compound	space group	system	method	calculated bandgap energy [eV]
tetragonal MgHgTe2 (magnesium mercury telluride)	I-42d	(110) slab, 9.1 Å thick layer	HISS	2.5